First-principles data

At the r²SCAN level, Cu3Pd3Sn2 (P-6m2) shows a total magnetic moment per atom of 0.00 μB/atom.
At the r2SCAN+rVV10 level, AlZr4Se8 (F-43m) shows a total magnetic moment per atom of 0.00 μB/atom.
At the r2SCAN+rVV10 level, the (0001) surface of 2H-MoSe2 (P63/mmc) shows an ionisation energy of 5.38 eV.
At the AMSET without the carriers' screening of phonons (r2SCAN's bands fitted to HSE06's, with spin-orbit coupling) level, As2Pt2Sr (Pbcn) (temperature: 600, bands: hse06, carriers: electrons, doping: 19) shows a S (AMSET, ne = 10¹⁹ cm⁻³, T = 600 K) of -366 μV/K, a peak n-type thermoelectric power factor S²σ at 600 K from AMSET of 24.4 μW/(cm K²), an n-type PF_max at 600 K (AMSET, best axis) of 29.9 μW/(cm K²), a ratio of the maximum n-type power factor along the best axis to the worst-axis power factor at the same carrier concentration (AMSET, 600 K) of 2.0 and a maximum figure of merit zT under electron doping at 600 K using an assumed lattice thermal conductivity of 0.90.
At the Boltzmann equation in PET-OMat, on a structure that the potential relaxed and DFT didn't level, MgMnAl2O6 (R3) (temperature: 300) shows a relative weight of the Wigner coherence term in κ_lat at 300 K (BTE with an ML interatomic potential) of 2.01 %, a four-phonon scattering fraction for heat-carrying phonons at 300 K (BTE, MLIP) of 3.2 %, a phonon mean free path at which the normalized cumulative κL reaches 0.5 (BTE with an MLFF, T = 300 K) of 40.0 nm, a lattice thermal conductivity κa at 300 K (Boltzmann transport, ML potential) of 18.48 W/mK, a MLIP-based phonon thermal conductivity in the b direction at 300 K from Boltzmann transport theory of 18.48 W/mK and a c-axis κ_lat at 300 K from Boltzmann transport with a machine-learned force field of 17.30 W/mK.
At the DD-RSH-CAM with spin-orbit coupling level, B2HfO6Sr (R-3) shows a computed DD-RSH-CAM minimum direct gap minus fundamental gap of 0.08 eV.
According to r2SCAN+U, with HSE06's ε∞, Bi2FeGaO6 (Pc) has a maximum piezoelectric voltage constant g33 of 133.5 mV m/N, a largest squared coupling factor of the longitudinal thickness mode of 38.8 %, a largest squared coupling factor of the thickness-shear mode of 65.9 % and a (e31,f²/ε)_max of 71.1 GPa.
According to r2SCAN+rVV10, a (20-21)-oriented Bi2InRh3 surface (P6/mmm) has a surface energy of 1.08 J/m².
According to r2SCAN+rVV10, a (103)-oriented AgCuGeHgTe4 surface (I-4) has a surface energy of 0.45 J/m².
At the HSE level, InSiPS (P1) shows a smallest HSE06 direct gap between the first and second conduction bands near the band edge (up to 5 eV) of 0.11 eV and a HSE06 limited electron DOS mass of 0.53 m₀.
At the r²SCAN level, Sr6YAl(BO3)6 (R-3) shows a largest eigenvalue of κ_lat (r2SCAN, phonon BTE, T = 300 K) of 2.57 W/mK.
According to r²SCAN, the (100) surface of Ca3Al2N4 (C2/c) (remark: may be polar) has a surface energy of 1.68 J/m².
According to r²SCAN, B12CrFe2 (Pnnm) has a density of 4.50 g/cm3, an energy relative to competing phases of 7 meV per atom, a cohesive energy Ec of 5.96 eV per atom and an electronic density of states at the Fermi level N(EF) of 0.13 per eV per atom.
According to r²SCAN, GaOSc3 (Pm-3m) (spin-orbit: if heavy) has a logarithmic moment ω_log of the Eliashberg spectral function at the r2SCAN level, after any spin-orbit correction of 24.1 meV, a clean-limit London penetration depth (r2SCAN, with any spin-orbit correction) of 64 nm, a ξ_clean (r²SCAN, incl. spin-orbit coupling correction, if any) of 1426 nm and a λ⟨ω²⟩ (r2SCAN, with any SOC correction) of 319 meV².
At the r²SCAN level, a (331)-oriented CuFeSc2 surface (Fm-3m) shows a WF of 3.51 eV.
According to HSEsol, orthorhombic Cu8GeS6 has a total magnetic moment per atom of 0.00 μB/atom.
According to HSE, BaO8Sr2V2 (R-3m) has a computed energy band gap of 5.33 eV.
At the r2SCAN+DMFT at 600 K with no U on the anions, paramagnetic, from the conductivity under 0.5 eV level, Sr3Ti2TaO9 (P-3c1) (double counting: following, bands: r2scan, kelvin: 600, wavelength: 5000) shows a ħω_p (DMFT, σ(ω) integrated from 0 to 0.5 eV) of 2.57 eV.
According to HSE, Gd2HfO5 (Cmcm) (remark: without scattering by spins) has a κ_lat (a axis, 300 K, HSE06 BTE) of 10.18 W/mK, a HSE06 phonon thermal conductivity in the b direction at 300 K from Boltzmann transport theory of 7.15 W/mK, a lattice part of the thermal conductivity parallel to c at 300 K (Boltzmann transport theory, HSE06 hybrid DFT) of 11.83 W/mK, an isotopically pure mean κL at 300 K (HSE06, BTE) of 9.76 W/mK and a κL along the highest-κL direction (BTE, HSE06, 300 K) of 11.83 W/mK.
According to r²SCAN, a (100)-oriented Co7GaNi8 surface (P4/mmm) has a surface energy of 2.28 J/m².
At the r2SCAN+U level, Cr2Ni2O9Ti2 (P-3c1) shows a largest atom-resolved magnetic moment of 2.39 μB, a μ_0M_s of 0.00 T and a lowest energy among non-FM spin configurations, referenced to FM of -36 meV per magnetic atom.
At the r²SCAN level, the (100) surface of Zr8Tc (C2/m) shows a surface energy of 1.60 J/m².
According to B3LYP, Al3B2Li5Te10 (I-42d) has an ε_inf of 5.85.
At the r2SCAN+D4 level, CdI2-type SiS2 (P-3m1) shows a computed energy band gap of 1.73 eV.
According to HSE, Al9Bi2PbSb7Te (R3m) has a computed Eg (direct) of 1.14 eV.
At the r2SCAN+rVV10 level, ordered GeTe0.25Se0.75 (R3m) shows a density of 5.56 g/cm3, an energy relative to competing phases of 66 meV per atom and a cohesive energy Ec of 3.48 eV per atom.
At the r²SCAN level, AlCNSi (R3m) shows an E_f of -0.91 eV per atom.
At the r²SCAN level, o-B3Ni4 shows an incompressibility of 277 GPa.
According to r2SCAN+rVV10, Fe5Sn3Ti3Zn (P3m1) has an E_f of -0.12 eV per atom.
At the r²SCAN level, CaLiO6TaTi (R3) shows a shear modulus μ of 68 GPa and an elastic modulus (E) of 175 GPa.
At the r²SCAN level, a (0001)-oriented Hf6O surface (P-31c) shows a surface energy of 1.81 J/m².
At the HSE level, AlReSi (P4/nmm) shows a computed energy band gap of 1.03 eV.